gallium antimonide (F-43m), sheared along [1-10] on (110), cell otherwise free to relax
functional: DFT (r2SCAN)
d_min(Ga–Sb) at peak stress (neighbor pairs of the unstrained lattice): 2.67 angstrom
maximum Ga–Sb bond length at peak stress (bonds as defined in the unstrained crystal): 2.69 angstrom